Simulation summary

We ran harmonic transition-state theory on RPBE//rev-vdW-DF2 on the reaction NH2* → NH* + H* on Ru(10-15) and found that its log10(k1/s⁻¹), forward step, T = 200 °C is 1.1, its log10(k1/s⁻¹), forward step, T = 300 °C is 3.2, its log10(k1/s⁻¹), forward step, T = 400 °C is 4.7 and its common logarithm of the rate constant of the back reaction in s⁻¹ per site, at 300 °C and unit coverages is 3.1.

We ran harmonic transition-state theory on rev-vdW-DF2 on the reaction Rh(cod)(Cp)* → Rh(cod)* + (Cp)* on Rh(211) (cod: 1,5-cyclooctadiene) (remark: this method missed its lab check on barriers) and found that its log10(k1/s⁻¹), forward step, T = 200 °C is 10.9, its log10(k1/s⁻¹), forward step, T = 300 °C is 11.3, its log10(k1/s⁻¹), forward step, T = 400 °C is 11.6, its common logarithm of the rate constant of the back reaction in s⁻¹ per site, at 300 °C and unit coverages is -3.4 and its log₁₀ of the surface reaction probability per collision from the gas phase at 300 °C is 0.0.

When the reaction CH3CH2CH2C* → CH3CH2CHC* + H* on Mo(110) is calculated with harmonic transition-state theory on rev-vdW-DF2 (remark: this method missed its lab check on barriers), the log10(k1/s⁻¹), forward step, T = 200 °C is 10.0, the log10(k1/s⁻¹), forward step, T = 300 °C is 10.5, the log10(k1/s⁻¹), forward step, T = 400 °C is 10.8 and the common logarithm of the rate constant of the back reaction in s⁻¹ per site, at 300 °C and unit coverages is 7.5.

When the reaction CHOH* → CH* + OH* on Ir(211) is calculated with harmonic transition-state theory on rev-vdW-DF2 (remark: this method missed its lab check on barriers), the log10(k1/s⁻¹), forward step, T = 200 °C is 3.5, the log10(k1/s⁻¹), forward step, T = 300 °C is 5.1, the log10(k1/s⁻¹), forward step, T = 400 °C is 6.2 and the common logarithm of the rate constant of the back reaction in s⁻¹ per site, at 300 °C and unit coverages is -1.0.

When the reaction TiF4* → TiF3* + F* on Al-terminated γ-TiAl(110) is calculated with harmonic transition-state theory on rev-vdW-DF2 (remark: this method missed its lab check on barriers), the log10(k1/s⁻¹), forward step, T = 200 °C is 2.3, the log10(k1/s⁻¹), forward step, T = 300 °C is 4.3, the log10(k1/s⁻¹), forward step, T = 400 °C is 5.7, the common logarithm of the rate constant of the back reaction in s⁻¹ per site, at 300 °C and unit coverages is 11.0 and the log₁₀ of the surface reaction probability per collision from the gas phase at 300 °C is 0.0.

We ran harmonic transition-state theory on RPBE//rev-vdW-DF2 on the reaction Co(cyclo[CCHCHCHCH])* → Co* + cyclo[CCHCHCHCH]* on Si-terminated CoSi2(111) (remark: no saddle was found on the path) and found that its log10(k1/s⁻¹), forward step, T = 200 °C is 4.0, its log10(k1/s⁻¹), forward step, T = 300 °C is 5.9, its log10(k1/s⁻¹), forward step, T = 400 °C is 7.2 and its common logarithm of the rate constant of the back reaction in s⁻¹ per site, at 300 °C and unit coverages is 9.5.

When Al(CH3CH(CH2)CH3)2Br* → Al(CH3CH(CH2)CH3)2* + Br* on the Al-terminated Al3Ta(110) surface is calculated with harmonic transition-state theory on optB88-vdW//rev-vdW-DF2 (remark: the same calculation in rev-vdW-DF2 missed its lab check on barriers), the log10(k1/s⁻¹), forward step, T = 200 °C is 10.1, the log10(k1/s⁻¹), forward step, T = 300 °C is 10.6, the log10(k1/s⁻¹), forward step, T = 400 °C is 10.9, the common logarithm of the rate constant of the back reaction in s⁻¹ per site, at 300 °C and unit coverages is 11.3 and the log₁₀ of the surface reaction probability per collision from the gas phase at 300 °C is 0.0.

When SiHOH* → OH* + SiH* on the Si-terminated (10-11) surface of hexagonal MoSi2 is calculated with harmonic transition-state theory on rev-vdW-DF2 (remark: this method missed its lab check on barriers), the log10(k1/s⁻¹), forward step, T = 200 °C is 10.6, the log10(k1/s⁻¹), forward step, T = 300 °C is 11.0, the log10(k1/s⁻¹), forward step, T = 400 °C is 11.3 and the common logarithm of the rate constant of the back reaction in s⁻¹ per site, at 300 °C and unit coverages is 8.7.

We ran harmonic transition-state theory on r2SCAN+rVV10//rev-vdW-DF2 on *COH → *CO + *H on theta-CuAl2(001) (Al-terminated) (remark: the same calculation in rev-vdW-DF2 missed its lab check on barriers) and found that its log10(k1/s⁻¹), forward step, T = 200 °C is 2.9, its log10(k1/s⁻¹), forward step, T = 300 °C is 4.6, its log10(k1/s⁻¹), forward step, T = 400 °C is 5.7 and its common logarithm of the rate constant of the back reaction in s⁻¹ per site, at 300 °C and unit coverages is 3.3.